bare AlN (10-10) substrate, surface Al atom (bonded to 3 N, and to N of the adsorbate; level with the adsorbate-free surface's top heavy atom; one of 2 alike) beside reacted HfCp(NMe2)3 (split into C9H17HfN2 (on Al and N) and C2H6N (on Al)), coverage 0.59 per nm²
functional: PBEsol ΔSCF on r2SCAN+rVV10 geometries
remark: its lab check passed, but had no case like this; its calibration, in a metal, may not carry over; other products may be lower
binding energy E<sub>b</sub> of the aluminum 2p3/2 level with respect to the vacuum level of the surface without adsorbates (calibrated to one measured line): 78.06 eV

bixbyite In<sub>2</sub>O<sub>3</sub>, B-for-In substitution, C2-symmetric In site, charge +3, 1 unpaired electron, B relaxed off the site, no free-carrier scattering
functional: HSE06 (partly with r2SCAN force constants) + T-matrix and Boltzmann transport
remark: the same calculation in r2SCAN missed its lab check on dopants that give free carriers; the defect's scattering is probably a little low; leaves out scattering by the defect's spin or reorientation
critical defect density n<sub>c</sub> for a 10% loss of lattice thermal conductivity (LTC) at 300 K: 2.3e+19 cm⁻³
critical defect density n<sub>c</sub> for a 50% loss of lattice thermal conductivity (LTC) at 300 K: 4.4e+20 cm⁻³

cubic Y<sub>2</sub>O<sub>3</sub>, Hf-for-Y substitution, charge -1, on the Y site with 6 O at 2.25 to 2.33 Å
functional: r2SCAN meta-GGA
atoms-in-molecules (AIM) charge of one oxygen atom 5.4 Å from the defect's center: -1.47 e

gas-phase reaction Y(Me-amd)3 → Y(Me-amd)2 + Me-amd, Me-amd: N,N'-dimethylacetamidinato
functional: a collision-limit estimate on PBE0-D3(BJ)
remark: not checked against measurements
log10 of an upper bound on the high-pressure rate constant in s⁻¹ at 200 °C: -29.9
log10 of an upper bound on the high-pressure rate constant in s⁻¹ at 300 °C: -21.1
log10 of an upper bound on the high-pressure rate constant in s⁻¹ at 400 °C: -14.9

InSb (F-43m) with Zn replacing 3.12% of the In atoms (4.5×10²⁰ cm⁻³), periodic array of neutral dopants, at the undoped r2SCAN+rVV10 lattice, no spin-orbit coupling
functional: LAK on r2SCAN geometries
remark: the same calculation in HSE06 missed its lab check
calculated doped-minus-undoped band gap difference using the host-like band edges: -0.007 eV

unpassivated germanium (100) in the p(2×2) tilted-dimer structure, Si atom (in I2Si; bonded to 2 I, and to Ge of the surface) of reacted SiI4 (split into I2Si (on Ge) and 2 × I (on Ge)), coverage 0.78 per nm²
functional: r2SCAN ΔSCF on r2SCAN+rVV10 geometries
remark: its lab check passed, but had no case like this; other products may be lower
binding energy E<sub>b</sub> of the silicon 2p3/2 level with respect to the vacuum level of the surface without adsorbates (calibrated to one measured line): 105.26 eV

amorphous In-Ga-Zn oxide (In:Ga:Zn = 1:4:1), O atom (bonded to 1 In and 3 Ga; 3.70 Å from the defect) at interstitial H (charge -1; as H on metal; nearest metals Ga at 1.5 Å, Ga at 2.6 Å, Ga at 2.6 Å, In at 2.9 Å and Zn at 3.2 Å)
functional: r2SCAN meta-GGA
remark: such values missed their lab check; a learned potential made the glass; usually not the lowest form at this charge; includes a lasting rearrangement of the glass
¹⁷O QCC (C_Q): -2.52 MHz
asymmetry parameter of the nuclear quadrupole interaction: 0.53

hexagonal Ru (P6<sub>3</sub>/mmc), Ni_Ru + O_i defect complex, 96-site supercell, 1.79 Å apart, sharing no host neighbours, O beside 3 Ru
functional: RPBE on rescaled r2SCAN geometries
remark: not checked against measurements
binding energy (positive for attraction): 0.294 eV

Si-I, complex of substitutional Sn and a N interstitial, net spin 0 μB at charge +1 and 1 μB at charge 0
functional: DD-r2SCAN
remark: such values missed their lab check
relaxation energy in charge state +1, from the equilibrium geometry of charge state 0: 0.11 eV
Huang–Rhys factor S for relaxation in charge state +1 from the geometry of charge state 0: 5.4
accepting-mode phonon energy ħΩ for charge state +1, along the +1/0 configuration coordinate: 20 meV
relaxation energy in charge state 0, from the equilibrium geometry of charge state +1: 0.11 eV
Huang–Rhys factor S for relaxation in charge state 0 from the geometry of charge state +1: 5.4
accepting-mode phonon energy ħΩ for charge state 0, along the +1/0 configuration coordinate: 20 meV

hydroxylated monoclinic ZrO<sub>2</sub>(-111) slab carrying 2.3 terminal OH groups, 2.3 bridging OH groups and 2.3 H<sub>2</sub>O molecules per square nanometer of surface, C atom (in C9H24HfN3; bonded to 3 H and N; one of 3 alike) of the adsorbed product of the step O-H* + Hf(NEtMe)4 → O-Hf(NEtMe)3* + HNEtMe, coverage 0.75 per nm²
functional: r2SCAN+rVV10
remark: the product may have lower forms
length of the shortest carbon–hydrogen bond: 1.09 Å
longest C–H bond length: 1.10 Å
carbon–nitrogen bond length: 1.45 Å
height h above the top non-H atom of the adsorbate-free slab: 2.8 Å

alpha-AlF<sub>3</sub> (R-3c), Pb-for-Al substitution, in the growth that favours it most, with chemical potentials relative to the elements of -4.95 eV for Pb and -11.19 eV for Al
functional: r2SCAN with HSE06 band edges
remark: not converged with the cell's size; not checked against measurements
defect formation energy ΔH<sub>D</sub>,q (q = +1, E<sub>F</sub> = E<sub>V</sub>): -1.71 eV
defect formation energy ΔH<sub>D</sub>,q (q = 0, E<sub>F</sub> = E<sub>V</sub>): 2.52 eV
defect formation energy ΔH<sub>D</sub>,q (q = -1, E<sub>F</sub> = E<sub>V</sub>): 7.62 eV
formation energy ΔE<sub>f</sub> with the Fermi level at the center of the bandgap: 2.36 eV

an As vacancy near the interface of HfO2 on In-terminated InAs(001), 1.9 Å into the InAs from interface 1, the upper cation-terminated (001) face of InAs against HfO2, at a site bonded to 4 In
functional: HSE06 hybrid DFT
remark: one site in one model; a metastable level; not converged with the cell's size; this method missed its lab check; includes rebonding
vertical trap level above E<sub>V</sub> of InAs, charge state +2 → +1: 0.70 eV
E<sub>relax</sub> after vertical transition (+2 → +1): 0.70 eV
ΔQ (+2/+1): 13.6 amu^½ Å

wurtzite ZnO (P63mc), Os on Zn's site, charge +3, spin 1/2, about Cs symmetry, nucleus: O with 1 Os at 1.79 Å and 2 Zn at 2.16 Å, 1.79 Å from the atom with the most spin
functional: DD-PBE0 on HSE06 geometries
isotropic hyperfine interaction with the oxygen-17 nucleus: -10.8 MHz
A<sub>dip</sub>(¹⁷O) (A∥ = A<sub>iso</sub> + 2A_dip): -24.7 MHz
¹⁷O NQCC: 4.25 MHz
net spin within the atom's Voronoi cell: 0.139 electrons

reaction CoCp(CO)2(g) + 1/2 CH3CH2OH(g) → Co(s) + CpH(g) + 1/2 CH3CHO(g) + 2 CO(g)
functional: optB88-vdW//rev-vdW-DF2
remark: this method missed its lab check, putting depositions too far uphill
electronic energy of reaction: 2.09 eV
reaction free energy at 200 °C with each gas at 1 bar: 0.48 eV
reaction free energy at 300 °C with each gas at 1 bar: 0.18 eV
reaction free energy at 400 °C with each gas at 1 bar: -0.11 eV

bare Cu(100) surface, band of the antisymmetric deformation of CH3 bonded to Si (mixed with the antisymmetric deformation of CH3 bonded to N; umbrella of CH3 bonded to N; 7 modes per cell) at the reacting site after the step SiMe3(NMe2) → SiMe3* + NMe2*, 1.0 nm² cell
functional: DFT (PBEsol)
remark: not checked against measurements; the product may have lower forms
I<sub>IR</sub> per cell (E ⊥ surface): 1.5 km/mol

Ga-Zn-O in the amorphous phase (Ga:Zn at. ratio 1:2), Zn atom (neighbours O at 1.87 and 1.88 Å; nearest metal Zn at 2.59 Å; 2.51 Å from the defect) at an O vacancy holding one H (charge 0; as H on metal; the missing O was bonded to 1 Ga and 3 Zn; nearest metals Ga at 2.0 Å, Zn at 2.0 Å, Zn at 2.5 Å, Zn at 2.5 Å and Zn at 2.8 Å)
functional: HSE06 on r2SCAN geometries
remark: a learned potential made the glass; this form is never the stable one in HSE06
atomic s spin population ρ<sub>s</sub> in the PAW sphere: 0.072 electrons
p-projected spin density integrated over the atomic PAW sphere: 0.062 electrons
on-site d spin population (PAW sphere): 0.015 electrons